Simulation summary

pristine Mo(110), inhibitor layer of butanethiol (bound by BuSH → C4H9S* + ½ H2), in-plane cell area 1.54 nm²
functional: rev-vdW-DF2//r²SCAN+rVV10
remark: r2SCAN+rVV10 missed its lab check on layers' densities and losses
differential reaction energy per molecule between coverages of 0 and 0.7 nm⁻²: -2.81 eV
differential reaction energy per molecule between coverages of 0.7 and 1.3 nm⁻²: -2.77 eV
differential reaction energy per molecule between coverages of 1.3 and 2 nm⁻²: -2.76 eV
differential reaction energy per molecule between coverages of 2 and 2.6 nm⁻²: -2.82 eV
differential reaction energy per molecule between coverages of 2.6 and 3.3 nm⁻²: -2.48 eV
differential reaction energy per molecule between coverages of 3.3 and 3.9 nm⁻²: -2.52 eV

Si(001)-(2×1) with all other surface sites capped by H, reaction SiH2Cl* + H* → SiH2* + HCl(g) (elimination from an adsorbed fragment; the group's Cl leaves with the other site's H) at the two atoms of one dimer (Ge-SiH2Cl and Ge-H), in-plane supercell area 2.36 nm²
functional: transition-state theory on rev-vdW-DF2//r²SCAN+rVV10
remark: not checked against measurements; a lower path may exist
decadic logarithm of the kinetic constant in 1/s from the starting configuration of the reaction path at 400 °C: -5.3
decadic logarithm of the kinetic constant in 1/s from the starting configuration of the reaction path at 600 °C: -0.9
decadic logarithm of the kinetic constant in 1/s from the starting configuration of the reaction path at 800 °C: 1.8
decadic logarithm of the kinetic constant in 1/s from the starting configuration of the reaction path at 1000 °C: 3.7

elemental rhodium (space group Fm-3m), biaxial tension, ε_xx = ε_yy, σ_zz = 0, z ⊥ (110)
functional: DFT-r2SCAN
remark: run without spin, though a magnetic state lies lower at the highest stress
perpendicular strain ε_⊥ at an in-plane biaxial strain of 0.8%: -0.5 %
perpendicular strain ε_⊥ at an in-plane biaxial strain of 2%: -1.1 %
perpendicular strain ε_⊥ at an in-plane biaxial strain of 4%: -2.0 %
perpendicular strain ε_⊥ at an in-plane biaxial strain of 6%: -2.9 %
perpendicular strain ε_⊥ at an in-plane biaxial strain of 8%: -3.6 %

reaction MoO2ClBr(g) + e⁻ → MoO2Br⁺(g) + Cl(g) + 2e⁻
functional: r²SCAN-D4//ωB97X-D3(BJ)
remark: not checked against measurements
thermochemical threshold E_th(0 K): 13.46 eV

La,Ga-codoped m-ZrO2 (P21/c), 3.12% La and 3.12% Ga per cation site, compensating V_O on 1.56% of O sites, no applied stress, one SQS realization with cell contents Zr30LaGaO63
functional: DFT (LDA)
remark: not checked against measurements
energy relative to the polar orthorhombic Pca2_1 phase: -19.9 meV per formula unit

Ca-substituted perovskite SrTiO3 (3 Ca on Sr sites per 8 formula units), one quasi-random atomic arrangement, vanishing stress tensor, symmetry Pm, pseudo-cubic axes a, b, c from shortest to longest
functional: DFT (LDA)
remark: not checked against measurements; the perovskite cell's tilts and polarity may come from its cation order; the cell is polar, so this may be a frozen ferroelectric's response; omits the quantum motion that keeps real SrTiO3 non-polar; includes local shifts around the defects
ionic polarization P_ion (nominal charges): 11.5 μC/cm2

M-phase (P21/c) Hf0.5Zr0.5O2 (010) film with 6 layers of metal ions and vacuum on both sides, cations ordered in alternating Hf and Zr planes, 2 NH3 per surface, in-plane cell area 27 Å²
functional: HSE06 on r²SCAN+rVV10 geometries
remark: not checked against measurements
E_surf (mean of both faces, relative to the crystal and free NH3 at 0 K): 0.8 J m⁻²
E_rel w.r.t. monoclinic P21/c bulk and NH3(g) at 0 K: 215.3 meV per cation
energy of adsorption on the initially bare film, per NH3 (negative when energetically favoured): -0.477 eV

platinum (space group Fm-3m), Pb replacing Pt at the coherent twin interface with (111) twin plane
functional: DFT-r2SCAN
remark: this method missed its lab check
Δγ per 1% of sites (dilute random solution estimate): -4.3 mJ/m²

clean Mo(110) compared with amorphous HfO2 with an OH density of 6.7 nm⁻², initial uptake of tetrakis(tert-butoxo)hafnium with no inhibitor, precursor pressure at the surface 10 Pa
functional: transition-state theory on optB88-vdW//r²SCAN+rVV10 (no better than guessing on published processes)
remark: r2SCAN+rVV10 missed its lab check on sticking probabilities; first steps on ideal surfaces, not a film's selectivity; one patch of a glass that a learned potential made; this approach missed its lab check on selectivity; uptake on Mo(110) may be too high
log10 of the ratio of the uptake rate on Mo(110) to that on HfO2 at 150 °C: 0.0
log10 of the ratio of the uptake rate on Mo(110) to that on HfO2 at 250 °C: 0.0
log10 of the ratio of the uptake rate on Mo(110) to that on HfO2 at 350 °C: 0.0

pristine W(110), reaction Mo(NMe2)4 → C8H23MoN4* + H* (by C-H scission; Mo(NMe2)4 = tetrakis(dimethylamido)molybdenum) at a full inhibitor layer of butanethiol (bound by BuSH → C4H9* + S* + ½ H2; 2.7 per nm²), less one molecule per cell,, in-plane cell area 1.48 nm²
functional: optB88-vdW//r²SCAN+rVV10
remark: not checked against measurements; an unconfirmed saddle; its electronic state is in doubt
activation barrier from the adsorbed state: 0.73 eV

hydroxylated monoclinic ZrO2 (-111) surface with a bridging OH density of 4.5 nm⁻², tetrakis(dimethylamido)zirconium adsorbed on a full inhibitor layer of bis(dimethylamino)dimethylsilane (bound by SiMe2(NMe2)2 + H* → SiC4H12N* + C2H7N; 2.3 per nm²), in-plane cell area 1.33 nm²
functional: transition-state theory on optB88-vdW//r²SCAN+rVV10
remark: not checked against measurements; the reference layer relaxed to a lower form; with estimated vibrations
lg(k_des/s⁻¹), molecular desorption, T = 150 °C: 10.6
lg(k_des/s⁻¹), molecular desorption, T = 250 °C: 12.2

wet-etch reaction in which HF2⁻(aq) splits the Si-Cl bond at a residual Cl site of SiO2 represented by the cluster Si(OSiH3)3-Cl, associative attack at 1 molar etchant, with 3 more water molecules included explicitly
functional: PBE0-D3(BJ)/SMD//B3LYP-D4
remark: this method missed its lab check
Gibbs free energy of the reactant complex relative to the separated reactants at 25 °C: 41.0 kJ/mol
G_rel of the 1st TS (forming Si–F bond, 25 °C, zero at separated reactants): 51.0 kJ/mol
Gibbs free energy of the intermediate (adduct) relative to the separated reactants at 25 °C: 19.1 kJ/mol
Gibbs energy at 25 °C of the second transition state, where the silicon–chlorine bond breaks, referenced to infinitely separated reactants: 27.2 kJ/mol
relative free energy of the product complex (PC) at 25 °C, with the sum of the isolated reactants set to zero: -36.0 kJ/mol